First-principles data

With DFT-r2SCAN, we obtain for Sn4GeC3 [P-43m] (remark: doubtful: it includes the strain energy of another functional's geometry) a mixing energy relative to SnGe and SnC in the F-43m structure of 228.2 meV atom⁻¹.